ScAlNb2O8 in Cm, monoclinic was studied in r²SCAN, where its a-axis lattice constant equals 12.50 Å, its unit cell dimension b equals 3.841 Å and its c equals 6.676 Å. Ru substituting for Si in Ir3Si in I4/mcm (1 in 8) was studied in r²SCAN, where its a-axis lattice constant equals 5.261 Å, its c equals 7.993 Å, its average distance from the dopant site to its 8 nearest neighbors equals 2.561 Å and its relative change in volume per atom equals 0.811 %.